In₀.₇₅Ga₀.₂₅As₀.₄₃₇₅P₀.₅₆₂₅/In₀.₄₃₇₅Al₀.₃₁₂₅Ga₀.₂₅As₀.₂₅P₀.₇₅ heterojunction, (001) orientation, at the in-plane lattice constant of GaAs
functional: HSE06 + spin-orbit coupling
electron barrier from In₀.₇₅Ga₀.₂₅As₀.₄₃₇₅P₀.₅₆₂₅ into In₀.₄₃₇₅Al₀.₃₁₂₅Ga₀.₂₅As₀.₂₅P₀.₇₅: 0.592 eV
hole barrier from In₀.₇₅Ga₀.₂₅As₀.₄₃₇₅P₀.₅₆₂₅ into In₀.₄₃₇₅Al₀.₃₁₂₅Ga₀.₂₅As₀.₂₅P₀.₇₅: 0.385 eV
computed band gap of In₀.₇₅Ga₀.₂₅As₀.₄₃₇₅P₀.₅₆₂₅: 1.081 eV
computed band gap of In₀.₄₃₇₅Al₀.₃₁₂₅Ga₀.₂₅As₀.₂₅P₀.₇₅: 2.057 eV

Ge/Si0.25Ge0.75 on Si0.25Ge0.75(001)
functional: HSE06 + spin-orbit coupling
electron barrier from Ge into Si₀.₂₅Ge₀.₇₅: -0.033 eV
hole barrier from Ge into Si₀.₂₅Ge₀.₇₅: 0.254 eV
computed band gap of Ge: 0.704 eV
computed band gap of Si₀.₂₅Ge₀.₇₅: 0.925 eV

Al₀.₀₆₂₅Ga₀.₉₃₇₅As₀.₄₃₇₅P₀.₅₆₂₅/GaAs₁₋ₓPₓ (x = 0.375) heterojunction, (110) orientation, at the in-plane lattice constant of GaAs
functional: HSE06 + spin-orbit coupling
electron barrier from Al₀.₀₆₂₅Ga₀.₉₃₇₅As₀.₄₃₇₅P₀.₅₆₂₅ into GaAs₀.₆₂₅P₀.₃₇₅: -0.077 eV
hole barrier from Al₀.₀₆₂₅Ga₀.₉₃₇₅As₀.₄₃₇₅P₀.₅₆₂₅ into GaAs₀.₆₂₅P₀.₃₇₅: -0.099 eV
computed band gap of Al₀.₀₆₂₅Ga₀.₉₃₇₅As₀.₄₃₇₅P₀.₅₆₂₅: 1.725 eV
computed band gap of GaAs₀.₆₂₅P₀.₃₇₅: 1.548 eV

GaSb/In₀.₅₆₂₅Ga₀.₄₃₇₅As₀.₆₂₅Sb₀.₃₇₅ heterojunction, (110) orientation, at the in-plane lattice constant of GaSb
functional: HSE06 + spin-orbit coupling
electron barrier from GaSb into In₀.₅₆₂₅Ga₀.₄₃₇₅As₀.₆₂₅Sb₀.₃₇₅: -0.715 eV
hole barrier from GaSb into In₀.₅₆₂₅Ga₀.₄₃₇₅As₀.₆₂₅Sb₀.₃₇₅: 0.288 eV
computed band gap of GaSb: 0.593 eV
computed band gap of In₀.₅₆₂₅Ga₀.₄₃₇₅As₀.₆₂₅Sb₀.₃₇₅: 0.166 eV